DFT results

At the r2SCAN+D3(BJ)-ATM level, Rb4OBrI (space group I4mm, #107) (remark: doubtful) shows an εs of 8.3. At the GGA-PBEsol level, Ti4C2SbAs (space group P-6m2, #187) (on the lattice of Sc4C2SbAs) shows an electronic DOS in a window of about ±0.2 eV centered on the Fermi energy of 0.608 states/eV per atom. According to HSE, CaAg2La (space group Fm-3m, #225) (on the lattice of CaMg2La) has a calculated band gap of 0.00 eV. According to PET-OMat-S (machine-learned potential), Nb4Se3S (space group P-6m2, #187) (at 5 GPa) has a lowest Γ-point phonon frequency excluding acoustic modes (imaginary reported as negative) of 93.00 cm⁻¹. At the AM05 level, InSbO3 (space group R3m) (at 1.5 GPa) shows a volume per atom of 15.5 Å3/atom. At the HSE level, Zn3CdSSe2Te (space group P1, #1) (+1.6% uniaxial strain along [001], other dimensions held) shows a calculated band gap of 1.94 eV. At the r²SCAN level, NbRh (space group Pm-3m, #221) shows an electronic DOS in a window of about ±0.2 eV centered on the Fermi energy of 1.658 states/eV per atom and a mean Fermi speed of 4.135 10⁵ m/s. At the HSEsol level, RhNi2Sn (space group P4/mmm) shows an electronic DOS in a window of about ±0.2 eV centered on the Fermi energy of 0.241 states/eV per atom, a near-EF spin polarization of -27.96 % and a maximum site-projected spin moment of 0.657 Bohr magnetons.